Computed values

When NScSnTi (P-3m1) is calculated with PET-MAD-S 1.6 (machine-learned potential), the elastic stiffness coefficient c44 is 90.39 GPa, the ν (Hill average) is 0.215, the longitudinal wave velocity of the polycrystalline aggregate is 6.189 km s⁻¹, the isotropic aggregate VS is 3.727 km s⁻¹ and the Debye temperature ΘD from the average sound velocity is 491.9 K.
We ran DFT (PBEsol) on GaSc3 (Immm) and found that its N(E) within ~0.2 eV of EF is 0.887 states/eV per atom, its avg. Fermi velocity vF is 2.694 10⁵ m/s and its relative energy vs. the P63/mmc polymorph is -1.16 meV/atom.
When Cu3Ag (I4/mmm) (on the lattice of Cu3In) is calculated with r2SCAN+SOC (remark: doubtful), the avg. Fermi velocity vF is 11.15 10⁵ m/s.
We ran DFT (PBEsol) on TaNb2Ru8Co (Cm) and found that its N(E) within ~0.4 eV of EF is 1.122 states/eV per atom.